Ni (space group Fm-3m), close-packed ledge of type A, with a fourfold microfacet, on (111)-oriented surfaces, not reconstructed, height of one monolayer
functional: LDA on rescaled PBEsol geometries
remark: not checked against measurements; fitted to a few narrow terraces
step-step repulsion coefficient A (in an energy per length of A/w² for terraces of width w): 93 meV Å